DFT results

In₇Pt₃ in #229, Cu_In defect (4-fold site), site fraction 1/28
functional: GGA-PBEsol
remark: doubtful
substitution energy: 1.42 eV

Ti3CrAl2C2 in P3m1, Sc substituting for Ti (site 3 of 3), 1 in 12
functional: HSE06 hybrid DFT
substitution energy: 0.90 eV

PdRb₂F₅ in #123, Br_F defect (6-fold site), site fraction 1/20
functional: WC
remark: doubtful: it includes the strain energy of another functional's geometry
substitution energy: 2.00 eV

V₆GeSb in #200, Zn_Ge defect, site fraction 1/4
functional: HSE06 hybrid DFT
substitution energy: 2.45 eV

KClF6 in R-3, Br substituting for Cl, 1 in 4
functional: DFT-LDA
remark: doubtful: it includes the strain energy of another functional's geometry
substitution energy: -2.48 eV

CoZnSb in F-43m, Sn substituting for Sb, 1 in 8
functional: PET-MAD-S 1.6 (machine-learned potential)
substitution energy: 0.35 eV

MoHf₄C₃N₂ in #166, B_N defect, site fraction 1/6
functional: MS-PBEl
remark: doubtful: it includes the strain energy of another functional's geometry
substitution energy: 2.48 eV

Sr5Bi3 in P63/mcm, Y substituting for Sr (3-fold site), 1 in 20
functional: HSE06 hybrid DFT
substitution energy: 0.57 eV

Al₅Co₆Fe in #12, Ga_Al defect (site 3 of 3), site fraction 1/15
functional: r2SCAN meta-GGA
substitution energy: 0.67 eV

ZnNbTi₂ in #123, Ta_Nb defect, site fraction 1/8
functional: rev-vdW-DF2
remark: doubtful: it includes the strain energy of another functional's geometry
substitution energy: 0.16 eV

ordered In₀.₆Al₀.₄P₀.₂Sb₀.₈ in #160, Ge_Sb defect (site 2 of 4), site fraction 1/16
functional: HSE06 hybrid DFT
substitution energy: 0.94 eV

MgGeSn₂O₆ in #146, Ga_Sn defect (site 2 of 2), site fraction 1/8
functional: MACE-MPA-0 (machine-learned potential)
substitution energy: -1.23 eV